Simulation summary

Hf<sub>5</sub>C<sub>3</sub>P<sub>2</sub> [R-3m, No. 166]
functional: PET-OMAD-S (machine-learned potential)
lowest optical phonon frequency at Γ (imaginary shown as negative): 74.20 cm⁻¹

ScPt6Zn [P4/mmm]
functional: SevenNet-l3i5 (machine-learned potential)
lowest optical phonon frequency at Γ (imaginary shown as negative): 71.20 cm⁻¹

In<sub>4</sub>Al<sub>2</sub>SbAs<sub>5</sub> [P3m1, No. 156]
functional: PET-OMat-S+D3(BJ) (machine-learned potential)
lowest optical phonon frequency at Γ (imaginary shown as negative): 24.10 cm⁻¹

Rb<sub>2</sub>Cd<sub>2</sub>AsBi [P4mm, No. 99]
functional: DFT-PBEsol
lowest optical phonon frequency at Γ (imaginary shown as negative): 35.64 cm⁻¹

Zr<sub>2</sub>GaB [R-3m, No. 166]
functional: SevenNet-l3i5 (machine-learned potential)
lowest optical phonon frequency at Γ (imaginary shown as negative): 125.8 cm⁻¹

NbV2Pb6 [C222]
functional: PET-OMat-S (machine-learned potential)
lowest optical phonon frequency at Γ (imaginary shown as negative): 16.50 cm⁻¹

ScZr<sub>5</sub> [Cm, No. 8]
functional: SevenNet-0 (machine-learned potential)
lowest optical phonon frequency at Γ (imaginary shown as negative): 54.37 cm⁻¹

SrYAuS3 [C2/m]
functional: DFT-r2SCAN
lowest optical phonon frequency at Γ (imaginary shown as negative): -118.1 cm⁻¹

Ru<sub>2</sub>NiSn [P4/mmm, No. 123]
functional: DFT-r2SCAN
lowest optical phonon frequency at Γ (imaginary shown as negative): 69.38 cm⁻¹

Rh<sub>4</sub>PtSi<sub>2</sub> [R-3m, No. 166]
functional: MACE-MPA-0 (machine-learned potential)
lowest optical phonon frequency at Γ (imaginary shown as negative): 115.5 cm⁻¹

HfPd<sub>2</sub>In [P4/mmm, No. 123], +0.75% uniaxial strain along [100]
functional: DFT-r2SCAN
lowest optical phonon frequency at Γ (imaginary shown as negative): 83.47 cm⁻¹

Ca<sub>2</sub>ScSbO<sub>6</sub> [Fm-3m, No. 225]
functional: SevenNet-0 (machine-learned potential)
lowest optical phonon frequency at Γ (imaginary shown as negative): -219.5 cm⁻¹

ordered Mg<sub>0.5</sub>Cd<sub>0.5</sub>GeO<sub>2</sub> [Pmm2, No. 25]
functional: SevenNet-0+D3(BJ) (machine-learned potential)
remark: doubtful: it relaxed to a cell whose proportions differ from the given one's by over 8%
lowest optical phonon frequency at Γ (imaginary shown as negative): -200.6 cm⁻¹

Lu<sub>3</sub>C<sub>2</sub> [P-3m1, No. 164]
functional: DFT-HSE06
lowest optical phonon frequency at Γ (imaginary shown as negative): 68.31 cm⁻¹

C<sub>7</sub>H<sub>5</sub>F<sub>2</sub>NO [P2<sub>1</sub>, No. 4], at 4 GPa
functional: rVV10
lowest optical phonon frequency at Γ (imaginary shown as negative): 76.73 cm⁻¹

V5NiSi2 [P-4m2]
functional: PET-OMat-S (machine-learned potential)
lowest optical phonon frequency at Γ (imaginary shown as negative): 137.4 cm⁻¹

Ti<sub>3</sub>Te<sub>4</sub> [P6<sub>3</sub>/m, No. 176]
functional: DFT (LDA)
lowest optical phonon frequency at Γ (imaginary shown as negative): 62.20 cm⁻¹

Co<sub>4</sub>Pd<sub>5</sub>In [P4/mmm, No. 123]
functional: DFT-PBEsol
lowest optical phonon frequency at Γ (imaginary shown as negative): 52.13 cm⁻¹

SrPdH<sub>6</sub> [R-3m, No. 166]
functional: MACE-MPA-0+D3(BJ) (machine-learned potential)
lowest optical phonon frequency at Γ (imaginary shown as negative): 85.17 cm⁻¹

γ-Ba<sub>4</sub>Ta<sub>2</sub>O<sub>9</sub> [P6<sub>3</sub>/m, No. 176], +2.4% uniaxial strain along [1-100], other dimensions held
functional: DFT-PBEsol
lowest optical phonon frequency at Γ (imaginary shown as negative): 36.45 cm⁻¹
⟨ε<sub>∞</sub>⟩: 3.908
zero-frequency electronic refractive index (directional average): 1.977

ordered Sn<sub>0.5</sub>Ge<sub>0.5</sub>Pb<sub>2</sub> [Cm, No. 8]
functional: PET-OMAD-S (machine-learned potential)
lowest optical phonon frequency at Γ (imaginary shown as negative): 19.58 cm⁻¹

ZrAu<sub>4</sub> [I4/m, No. 87]
functional: DFT-HSE06
lowest optical phonon frequency at Γ (imaginary shown as negative): 76.88 cm⁻¹

Sn<sub>2</sub>C<sub>7</sub>Si [Cm, No. 8]
functional: PET-OMAD-S (machine-learned potential)
lowest optical phonon frequency at Γ (imaginary shown as negative): 126.6 cm⁻¹

WAs2 [I4/mcm]
functional: DFT-PBEsol
lowest optical phonon frequency at Γ (imaginary shown as negative): 99.15 cm⁻¹

ordered BiInSe<sub>2</sub>Te<sub>0.25</sub>S<sub>0.75</sub> [Pm, No. 6]
functional: PET-MAD-S 1.6+D3(BJ) (machine-learned potential)
lowest optical phonon frequency at Γ (imaginary shown as negative): 14.21 cm⁻¹

MnNi3Pd [I4mm]
functional: MACE-MPA-0 (machine-learned potential)
lowest optical phonon frequency at Γ (imaginary shown as negative): 135.9 cm⁻¹

Nb<sub>3</sub>MoN<sub>2</sub> [P3m1, No. 156]
functional: DFT-PBEsol
lowest optical phonon frequency at Γ (imaginary shown as negative): 70.41 cm⁻¹

CsUO<sub>3</sub>Br [P2<sub>1</sub>/m, No. 11], +3% uniaxial strain along [010], other dimensions held
functional: DFT-PBEsol
lowest optical phonon frequency at Γ (imaginary shown as negative): 25.58 cm⁻¹
⟨ε<sub>∞</sub>⟩: 3.725
zero-frequency electronic refractive index (directional average): 1.930

Ba<sub>2</sub>PbTe<sub>3</sub> [P-3m1, No. 164]
functional: PET-OMat-S (machine-learned potential)
lowest optical phonon frequency at Γ (imaginary shown as negative): 33.66 cm⁻¹

ordered Sn<sub>0.125</sub>Si<sub>0.875</sub> [I-42m, No. 121]
functional: GFN1-xTB (tight binding)
lowest optical phonon frequency at Γ (imaginary shown as negative): 84.33 cm⁻¹

CaZrPb<sub>2</sub>O<sub>6</sub> [F-43m, No. 216]
functional: DFT-PBEsol
lowest optical phonon frequency at Γ (imaginary shown as negative): -220.6 cm⁻¹
⟨ε<sub>∞</sub>⟩: 5.908
lowest photon energy hν with α ≥ 10 μm⁻¹: 3.477 eV
reflectivity at 589 nm: 20.28 %
real refractive index (589 nm): 2.639
589 nm extinction coefficient: 0.000

AuGaBrI<sub>3</sub> [P1, No. 1]
functional: PET-OMat-S+D3(BJ) (machine-learned potential)
lowest optical phonon frequency at Γ (imaginary shown as negative): 30.02 cm⁻¹